Calculated properties

We ran HSE on Si_B-O_N in h-BN (at the measured lattice, charge +1, spin 1/2, about Cs symmetry, nucleus: B with 3 N at 1.44 to 1.45 Å, 3.21 Å from the atom with the most spin, mean of 2 alike) (remark: in a test radical the isotropic part was over 25% off the all-electron value) and found that its smallest-magnitude principal value of the ¹¹B hyperfine tensor is 0.44 MHz, its intermediate-magnitude principal value of the ¹¹B hyperfine tensor is -2.28 MHz, its boron-11 HFC principal value (largest in magnitude) is -3.35 MHz and its core polarisation term of the ¹¹B isotropic HFCC is -0.17 MHz.